Task: estimate the r2SCAN+rVV10 with HSE06 band edges result for a tetragonal Zr3GeO8 (001)/α-GaGeTe (0001) junction.
Answer: valence band offset (Zr3GeO8 relative to GaGeTe) -4.10 eV and conduction band offset (Zr3GeO8 relative to GaGeTe) 0.812 eV

Task: estimate the r2SCAN+rVV10 with HSE06 band edges result for an antiferroelectric PbZrO3 (011)/orthorhombic Sr3As4 (010) junction, coincidence cell 2.
Answer: valence band offset (PbZrO3 relative to Sr3As4) -2.47 eV and conduction band offset (PbZrO3 relative to Sr3As4) -0.0705 eV

Q: What does r2SCAN+rVV10 with HSE06 band edges give for P4/nmm LaSF(001) on Fm-3m NaCl(100)?
A: The valence band offset (LaSF relative to NaCl) is 1.82 eV and the conduction band offset (LaSF relative to NaCl) is -2.52 eV.

Task: estimate the r2SCAN+rVV10 with HSE06 band edges result for Pna21 BeSiN2(010) on Aea2 Si2CN4(100).
Answer: valence band offset (BeSiN2 relative to Si2CN4) 0.492 eV and conduction band offset (BeSiN2 relative to Si2CN4) 1.23 eV

Q: What does r2SCAN+rVV10 with HSE06 band edges give for a cubic SrTiO3 (110)/rhombohedral KLaO2 (10-14) junction?
A: The valence band offset (SrTiO3 relative to KLaO2) is -1.69 eV and the conduction band offset (SrTiO3 relative to KLaO2) is -3.49 eV.

Task: estimate the r2SCAN+rVV10 with HSE06 band edges result for a tetragonal La2Pd2O5 (110)/monoclinic Ga2O3 (100) junction.
Answer: valence band offset (La2Pd2O5 relative to Ga2O3) 2.10 eV and conduction band offset (La2Pd2O5 relative to Ga2O3) 0.796 eV

Q: What does r2SCAN+rVV10 with HSE06 band edges give for a cubic Mg2Ge (110)/chalcopyrite-type ZnSnSb2 (110) junction?
A: The valence band offset (Mg2Ge relative to ZnSnSb2) is -0.0913 eV and the conduction band offset (Mg2Ge relative to ZnSnSb2) is -0.0322 eV.

Q: What does r2SCAN+rVV10 with HSE06 band edges give for F-43m TiPtSn(100) on Fm-3m SnF3(100)?
A: The valence band offset (TiPtSn relative to SnF3) is 2.58 eV and the conduction band offset (TiPtSn relative to SnF3) is -0.187 eV.

Q: What does r2SCAN+rVV10 with HSE06 band edges give for a rhombohedral RbDyS2 (11-20)/cubic Si (100) junction, coincidence cell 3 (remark: 4f levels left out)?
A: The valence band offset (RbDyS2 relative to Si) is -2.32 eV and the conduction band offset (RbDyS2 relative to Si) is -0.296 eV.

Task: estimate the r2SCAN+rVV10 with HSE06 band edges result for an orthorhombic CaSnO3 (001)/tetragonal CuGaSe2 (110) junction, coincidence cell 2.
Answer: valence band offset (CaSnO3 relative to CuGaSe2) -2.94 eV and conduction band offset (CaSnO3 relative to CuGaSe2) -0.100 eV

Q: What does r2SCAN+rVV10 with HSE06 band edges give for a t-HfO2 (101)/trigonal Ge2Sb2Te5 (0001) junction?
A: The valence band offset (HfO2 relative to Ge2Sb2Te5) is -3.38 eV and the conduction band offset (HfO2 relative to Ge2Sb2Te5) is 2.59 eV.

Task: estimate the r2SCAN+rVV10 with HSE06 band edges result for a trigonal La2O2S (0001)/cubic AlAs (111)A junction.
Answer: valence band offset (La2O2S relative to AlAs) -2.53 eV and conduction band offset (La2O2S relative to AlAs) -0.428 eV